DFT results

PBEsol on r2SCAN+rVV10 geometries predicts that a vacuum-separated Hf0.5Zr0.5O2 (100) slab containing 6 cation planes and constructed from the non-centrosymmetric orthorhombic structure (space group Pca2_1) (polar axis c, Hf and Zr in alternate planes, 1×2 cell, bare, doped with 1 Ge for Hf per 51 Å² cell, dopants in the outermost cation layer at the face with the lower vacuum level before doping) (remark: not checked against measurements; the doped film is only metastable) has a solution energy (rutile GeO2 consumed, monoclinic HfO2 formed) of -0.532 eV per Ge and a vacuum-level offset relative to its undoped value (high-E_vac face minus low-E_vac face, labelled prior to doping) of 0.07 eV.

PBEsol on r2SCAN+rVV10 geometries gives a free-standing (-111) film of 6 cation layers cut from monoclinic (P21/c) ZrO2 (bare, doped with 1 Ge for Zr per 44 Å² cell, dopants in the middle layers) (remark: not checked against measurements) a solution energy (rutile GeO2 consumed, monoclinic ZrO2 formed) of 1.013 eV per Ge and an absolute change in vacuum-level offset upon doping of 0.00 eV.